Simulation summary

At the r2SCAN+rVV10 level, Ca-doped antipolar orthorhombic Pbca ZrO2 with 3.12% Ca on the cation sites and 1.56% charge-compensating O vacancies on the O sites (εxx = εyy = +2% referred to the polar phase's (001) plane, this phase's own lowest-energy orientation, one SQS realization, Zr31CaO63) shows a Bader charge of Ca (average) of 1.59 e, a Bader charge of Zr (average) of 2.69 e and a Bader charge of O (average) of -1.35 e. According to r2SCAN+rVV10, polar Pca2₁ HfO2 containing Ca on 3.12% of cation sites together with compensating O-site vacancies on 1.56% of O sites (εxx = εyy = -1% referred to the polar phase's (001) plane, this phase's own lowest-energy orientation, one SQS realization, Hf31CaO63) has a Bader charge of Ca (average) of 1.57 e, a Bader charge of Hf (average) of 2.73 e and a Bader charge of O (average) of -1.37 e. At the r2SCAN+rVV10 level, polar Pca2₁ Hf0.5Zr0.5O2 containing Ca on 3.12% of cation sites together with compensating O-site vacancies on 1.56% of O sites ((111) film, in-plane biaxial strain +2%, a single quasi-random Zr16Hf15CaO63 configuration) shows a Bader charge of Ca (average) of 1.58 e, a Bader charge of Hf (average) of 2.73 e, a Bader charge of Zr (average) of 2.69 e and a Bader charge of O (average) of -1.36 e.